compound, symmetry, system, functional, remark, result
α-cristobalite SiO2(101) with 4.9 single silanols per nm², -, "O atom (in C4H13N2O3Si; bonded to O and Si) of the adsorbed product of the step O-SiH(NMe2)2* + O3 → O-Si(NMe2)2(OOOH)* (earlier: SiH(NMe2)3 binds at O-H and loses NMe2 as HNMe2), coverage 0.61 per nm²", r²SCAN ΔSCF on r²SCAN+rVV10 geometries, "its lab check passed, but had no case like this; the product may have lower forms; less sure, as electrons probably drifted into a level that the hole pulls down", "EB(O 1s) (adsorbate-free surface E_vac = 0, calibrated to one experimental line) 538.52 eV; binding energy offset of the oxygen 1s photoemission peak from the substrate's own peak 0.55 eV; O 1s core-level shift from the substrate line (final-state part only) -0.60 eV"
orthorhombic HfO₂ (hafnium oxide), Pca2₁, "Y-on-Hf substitution complexed with a vacant O site, charge 0, spin 1/2, on the O site with 3 Hf at a mean 2.10 Å, about C1 symmetry, nucleus: Y with 7 O at 2.21 to 3.01 Å, part of the defect, 3.79 Å from the atom with the most spin", r²SCAN on HSE06 geometries, the electron may be partly the host's own, spin density integrated over the atom's Voronoi cell 0.202 electrons
HCOOH(ads) → CHOH(ads) + O(ads) on Me-amd-precovered (2.5 nm⁻²) Rh(111), -, "1.57 nm² cell, Me-amd: N,N'-dimethylacetamidinate", r²SCAN+rVV10//rev-vdW-DF2, "the same calculation in rev-vdW-DF2 missed its lab check on clean surfaces' barriers; the barrier may be too high, as the path starts above the reactants' lowest state; the slab's lower magnetic state isn't used; the clean surface's value is doubtful; the clean surface's cell may differ in width", "change in apparent activation energy relative to the clean surface, both measured from the gas phase -0.13 eV"
Si, Fd-3m, "Au on Si's site at the perfect 60° dislocation, Burgers vector 1/2⟨110⟩, line along ⟨110⟩, glide plane (111), core structure: glide set, with a 5/7 ring and its core atoms paired along the line, one defect per 15.4 Å of line", dielectric-dependent r²SCAN hybrid on r²SCAN geometries, the same calculation in r2SCAN missed its lab check, binding energy to the dislocation in charge state 0 (positive = attractive) 1.65 eV
decomposition of CH₃N* to CH₃* and N* on the Sc/Si-terminated (010) surface of ScSi indexed with c < a < b, -, -, harmonic transition-state theory on optB88-vdW//rev-vdW-DF2, the same calculation in rev-vdW-DF2 missed its lab check on barriers, "log10 of the forward rate constant in s⁻¹ at 200 °C -1.1; log10 of the forward rate constant in s⁻¹ at 300 °C 1.5; log10 of the forward rate constant in s⁻¹ at 400 °C 3.4; lg(k_rev/s⁻¹) at 300 °C, site-normalised, unit coverages -4.5"
"an NbOI2-type monolayer of NbOClBr (Cl and Br on alternate bridges, with the metals paired across Cl)", -, uniform polarization reversal at fixed lattice, HSE06 on r²SCAN+rVV10 geometries, not checked against measurements; not at this method's own saddle, polarization switching barrier 38.61 meV per 8-atom cell
isolated Kr atom on free-standing 1L h-BN with a hexagonal six-atom pore whose 6 rim atoms are each bonded to one H, -, at the saddle point for passage through the sheet, r²SCAN+rVV10, -, "pore dilation, mean in-plane movement of the nearest B atoms away from the guest 0.12 Å"
hydrolytic cleavage of the Si-C bond in aqueous SiF₃-CH₃ (a cluster representing a low-k OSG dielectric), -, "associative path, 1 extra explicit water, pure water", ωB97M-V/SMD//B3LYP-D4, this method missed its lab check, "ΔG‡(25 °C, largest rise from reactants or any earlier minimum) 163.8 kJ/mol; log10 k (Eyring, per bond, k in s⁻¹, 25 °C, pure water) -15.9"
gas-phase ligand-exchange reaction SiHBr₃ + BH₃ → SiH₂Br₂ + BH₂Br, -, -, PW6B95-D3(BJ)//ωB97X-D3(BJ), not checked against measurements, "enthalpy of activation at 298 K (singlet pathway, from separated reactants) 31.6 kJ/mol"
amorphous phase of In-Ga-Zn-O with 5:1:6 cation stoichiometry, -, "Ga atom (bonded to 4 O; 3.72 Å from the defect) at an O vacancy holding two H (charge 0; as two H on metals; the missing O was bonded to 4 Zn; nearest metals Zn at 1.9 Å, Zn at 1.9 Å, Zn at 1.9 Å, Zn at 2.2 Å and Ga at 3.5 Å)", LAK on r²SCAN geometries, such values missed their lab check; a learned potential made the glass, ⁷¹Ga C_Q -7.0 MHz
alpha-GaN, -, "Ge-on-Ga substitution complexed with F in an interstitial position, charge +1, spin 1/2, about C1 symmetry, nucleus: Ga with 4 N at 1.94 to 2.00 Å, 1.94 Å from the atom with the most spin", PBEsol on HSE06 geometries, this charge is never the stable one; the isotropic part lacks core polarization, isotropic hyperfine parameter a(⁶⁹Ga) -66.1 MHz; dipolar hyperfine coupling T(⁶⁹Ga) (A∥ = A_iso + 2T) -1.30 MHz
gas-phase ligand-exchange reaction SiHCl(CH₃)₂ + Al(CH₃)₃ → SiH(CH₃)₃ + Al(CH₃)₂Cl, -, -, ωB97X-D3(BJ), -, S(products) − S(reactants) at 298 K and 1 bar -8.0 J/(mol K); ΣZPE(products) − ΣZPE(reactants) 4.0 kJ/mol